Calculated properties

Within scalar-relativistic ωB97M-V, an isolated pair of neutral Br and Pd atoms (lowest electronic state found, spin-unrestricted) (remark: unlike r2SCAN's) is found to have a difference between the numbers of majority- and minority-spin electrons at 0.35 Å of 3.